Calculated properties

aqueous conversion of [Co(NH2OH)(OH)(H2O)4]⁺ (octahedral, quartet, ligand bound by 1 amine N, protonated at O on N) to [Co(NH2OH)(OH)(H2O)3]⁺ (trigonal bipyramidal, quartet, ligand bound by 1 amine N, protonated at O on N), balanced by liquid water; ligand, in any protonation state: hydroxylamine; ωB97M-V/SMD//B3LYP-D4 with no outer waters (remark: not checked against measurements); standard Gibbs energy change at 25 °C: 14.3 kJ/mol
reaction WCl5(NH2)(g) + e⁻ → WCl4(NH2)⁻(g) + Cl(g); r2SCAN-D4//ωB97X-D3(BJ) (remark: not checked against measurements); thermochemical threshold energy at 0 K: -0.50 eV
amorphous phase of In-Ga-Zn-O with 1:1:4 cation stoichiometry, O atom (bonded to 1 In and 3 Zn; 3.20 Å from the defect) at an O vacancy (charge +2; the missing O was bonded to 4 Zn; nearest metals Zn at 2.0 Å, Zn at 2.1 Å, Zn at 2.2 Å, Zn at 2.8 Å and Zn at 3.3 Å); HSE06 on r2SCAN geometries (remark: such values missed their lab check; a learned potential made the glass); quadrupole coupling C_Q of ¹⁷O: 4.09 MHz
O segregated to the Σ7 (21-30)[0001] symmetric tilt GB in hexagonal close-packed Ru, 1.64 solute atoms per nm²; RPBE (remark: the same calculation in r2SCAN missed its lab check); segregation energy from its most stable site in bulk Ru (negative if bound) (most stable site): -1.88 eV
CH3CH(CH2)CH3 ligand loss, Al(CH3CH(CH2)CH3)(CH2CHCH2)* → Al(CH2CHCH2)* + CH3CH(CH2)CH3*, on the Al/Ni-terminated (110) face of NiAl; harmonic transition-state theory on r2SCAN+rVV10//rev-vdW-DF2 (remark: the same calculation in rev-vdW-DF2 missed its lab check on barriers); log10 of the forward rate constant in s⁻¹ (200 °C): 6.3; log10 of the forward rate constant in s⁻¹ (300 °C): 7.4; log10 of the forward rate constant in s⁻¹ (400 °C): 8.2; log10 of the backward rate constant in s⁻¹ (300 °C, per site at unit coverages): 10.7
β-Si3N4(0001) surface with OH and NH densities of 6.0 and 6.0 nm⁻², respectively, reaction MoF6 → MoF5* + F* (opening one of the surface's Si-N bonds), 1.50 nm² cell; optB88-vdW//r2SCAN+rVV10 (remark: r2SCAN+rVV10 missed its lab check on barriers; a lower path may exist; other bonds change too; the slab has a lower form); transition-state energy (relative to the separated reactants): 2.14 eV
monoclinic hafnium(IV) oxide in P21/c, F–Al complex (F_i–Al_Hf), charge -2, on the O site with 3 Hf at 2.04 to 2.14 Å, atom: O with 1 Al at 1.83 Å, 2 Hf at 2.06 to 2.07 Å and 1 F at 2.37 Å, 1.8 Å from the defect; PBEsol ΔSCF on r2SCAN geometries (remark: such values missed their lab check); core-level O 1s binding-energy shift (relative to the same site in the perfect crystal): -0.41 eV; core-level O 1s binding-energy shift (relative to the mean over O's sites in the perfect crystal): -0.65 eV
Si(001)/SiO2 system, Si dangling bond (backed by three Si, a model of the Pb1 centre) near the interface, 0.6 Å into the Si from interface 2, total charge 0, reaction: Si• + H2 → Si-H + H; DFT (r2SCAN) (remark: one path at one site in one model; the end is hardly a minimum; the products have a lower arrangement; the same calculation in HSE06 missed its lab check); reverse barrier: 0.01 eV; reaction energy (final less initial state): 1.02 eV
Hf–N bond-breaking reaction of Hf(OH)3-NHHf(OH)3 (a cluster representing an oxidized hafnium nitride surface) with F⁻ in water, 3 further explicit waters, etchant at 1 mol/L, a path on which the metal first binds the new group; ωB97M-V/SMD//B3LYP-D4 (remark: this method missed its lab check; the change with temperature is unreliable; the metal has fewer neighbors than in many solids, so may react far more easily than its film; the metal may hold too few waters; ωB97M-V's barriers on metals are below measured ones; forms with a further bridge, which can be much lower, were left out); Gibbs energy barrier at 80 °C (largest rise from the reactants or any minimum reached first): 88.0 kJ/mol; log10 of the Eyring rate per bond in s⁻¹ (80 °C, 1 mol/L of etchant): -0.1
theta-aluminum(III) oxide, Li hopping between interstitial positions, path: the lowest for long-range travel along one line, charge +1; DFT (r2SCAN) (remark: not checked against measurements); migration barrier at a hydrostatic volume change of -1.5%: 0.401 eV; migration barrier at a hydrostatic volume change of +1.5%: 0.371 eV; migration barrier at -2% biaxial strain in the (001) plane: 0.448 eV; migration barrier at +2% biaxial strain in the (001) plane: 0.321 eV; migration barrier at -1% strain under uniaxial stress along [100]: 0.408 eV; migration barrier at +1% strain under uniaxial stress along [100]: 0.366 eV
CF2 adsorbed on freestanding monolayer h-BN, coverage 0.74 per nm², intact; r2SCAN+rVV10; deformation energy of the surface: 0.00 eV; deformation energy of the adsorbate: 0.00 eV; interaction energy of the deformed adsorbate and surface: -0.21 eV; nonlocal dispersion term of the adsorption energy: -0.11 eV; zero-point energy change on adsorption: 0.02 eV; highest harmonic wavenumber of the adsorbate: 1194 cm-1
cubic copper in Fm-3m, freestanding (110) thin film (t = 0.88 nm), 7 atomic layers; PBEsol on rescaled r2SCAN geometries (remark: not checked against measurements); excess energy over the bulk crystal (0 K): 0.300 eV/atom; excess energy per nominal surface area (0 K): 1.88 J/m²